Computed values

We ran r2SCAN shifted to the HSE06 gap on NpYNa$_{2}$O$_{6}$ (P2$_{1}$/c, #14) and found that its onset of direct absorption at 1 per μm is 4.05 eV, its calculated onset above band gap is 0.90 eV, its onset of direct absorption at 10 per μm is 4.17 eV, its direct absorption at 589 nm is 0.00 per μm and its efficiency of an ideal solar cell 0.5 μm thick by direct absorption is 1.4 %.
We ran r2SCAN+U shifted to the HSE06 gap on CrLiNa$_{2}$Cl$_{6}$ (R3, #146) and found that its onset of direct absorption at 1 per μm is 4.18 eV, its calculated onset above band gap is 0.18 eV, its onset of direct absorption at 10 per μm is 4.38 eV, its direct absorption at 589 nm is 0.00 per μm and its efficiency of an ideal solar cell 0.5 μm thick by direct absorption is 0.0 %.
When CeBaCs$_{2}$O$_{4}$ (P2/m, #10) is calculated with r2SCAN shifted to the HSE06 gap, the onset of direct absorption at 1 per μm is 3.94 eV, the calculated onset above band gap is 0.37 eV, the onset of direct absorption at 10 per μm is 4.28 eV, the direct absorption at 589 nm is 0.00 per μm and the efficiency of an ideal solar cell 0.5 μm thick by direct absorption is 0.1 %.
When Np$_{2}$InK$_{3}$O$_{9}$ (P-3m1, #164) is calculated with r2SCAN shifted to the HSE06 gap, the onset of direct absorption at 1 per μm is 3.86 eV, the calculated onset above band gap is 0.53 eV, the onset of direct absorption at 10 per μm is 4.13 eV, the direct absorption at 589 nm is 0.00 per μm and the efficiency of an ideal solar cell 0.5 μm thick by direct absorption is 0.2 %.